First-principles data

Ta2RuRhGaAl (Amm2)
functional: r²SCAN
mean bond length at the Ru site for 11-fold coordination: 2.750 Å